Computed values

## ZrTeF₂ (P4/nmm, no. 129)
DFT (r2SCAN) results
shear elastic modulus: 56 GPa
E-modulus: 140 GPa

## La₃O (I4/mmm, no. 139)
DFT (r2SCAN) results
largest site-resolved magnetic moment: 0.18 μB
magnetisation μ_0M: 0.00 T
absolute spin polarisation at the Fermi level: 0.00 %
magnetic energy difference ΔE = E_other − E_FM (lowest-energy other order): -43 meV per magnetic atom

## LiPtRhO₄ (P2₁/m, no. 11)
DFT (r2SCAN) results
net spin moment: 0.00 μ_B/atom

## Ge₁₁As₉ (Pnnm, no. 58)
hybrid DFT (HSE06) results
calculated minimum direct band gap: 1.90 eV

## LiCa₂Ni₂ (R-3m, no. 166)
DFT (r2SCAN) results
bulk modulus K: 22 GPa

## CsHf₈N₁₀ (R-3m, no. 166)
r²SCAN+rVV10 results
net spin moment: 0.00 μ_B/atom

## BeV₂O₆ (P4₃2₁2, no. 96)
r²SCAN+U results
relative volume change on filling with lithium: -16.8 %
average Li insertion potential vs. Li metal: 2.87 V
decomposition energy after filling with lithium (negative if stable): 91 meV/atom
lithium uptake in atoms per formula unit: 1
avg. E_bind per interstitial Li atom: 2.87 eV

## KTlIn₂Ta₃WO₁₂ (P-1, no. 2)
DFT (r2SCAN) results
ρ: 7.80 g cm⁻³
E_coh per atom: 6.09 eV atom⁻¹
D(E_F): 0.14 per eV per atom

## K₃Hg (Cmcm, no. 63)
r²SCAN+rVV10 results
net spin moment: 0.00 μ_B/atom

## Mo₄TcAs₄ (I4/m, no. 87)
r²SCAN+rVV10 results
net spin moment: 0.00 μ_B/atom

## La₇SbO₁₂ (R-3, no. 148)
r²SCAN+rVV10 results
V/N: 17.9 Å3/atom

## Ca8Ge11OsO32 (C2/m)
DFT (r2SCAN) results
V/N: 11.8 Å3/atom

## Ni₂Pd₄AlSi₅ (Pmc2₁, no. 26)
DFT (r2SCAN) results
formation energy from the elements: -0.53 eV atom⁻¹

## calcium pyroarsenate (P4₁2₁2, no. 92)
an optimally tuned hybrid (PBE-based, with a spin-orbit correction) results
calculated optimally tuned hybrid-functional separation between the lowest direct gap and the fundamental gap: 0.09 eV

## Rb₂LiAlAs₂ (Ibam, no. 72)
HSE06+D3 results
calculated band-gap energy: 2.51 eV

## K₂ZrSnTe₄ (P2/c, no. 13)
r²SCAN+rVV10 results
shear elastic modulus: 19 GPa
E-modulus: 48 GPa